Calculated properties

When a surface Zn atom (bonded to 3 O, and to O of the adsorbate; 1.7 Å below the adsorbate-free surface's top heavy atom) beside intact adsorbed HCOOH on clean amorphous InGaZnO4 (surface coverage 0.86 nm⁻²) is calculated with HSE06 ΔSCF on r2SCAN+rVV10 geometries (remark: its lab check passed, but had no case like this; one small patch, and a learned potential made the glass; at best metastable, as a reacted form is lower), the zinc 2p3/2 core-electron binding energy shift (ΔCEBE) from the same level in the substrate is 0.46 eV.
We ran HSE06 ΔSCF on r2SCAN+rVV10 geometries on a surface Zn atom (bonded to 4 O, and to Cl of the adsorbate; 1.0 Å below the adsorbate-free surface's top heavy atom) beside the adsorbed product of the step O-H* + MoO2Cl2 → O-MoO2Cl* + HCl on hydroxylated wurtzite ZnO(0001) surface with 5.6 OH per nm² in bridge sites (surface coverage 0.92 nm⁻²) (remark: its lab check passed, but had no case like this; the slab has an unscreened polarization field; the slab's own field lowers the top's lines by roughly 0.2 eV against the substrate's; the product may have lower forms) and found that its zinc 2p3/2 core-electron binding energy shift (ΔCEBE) from the same level in the substrate is 0.44 eV.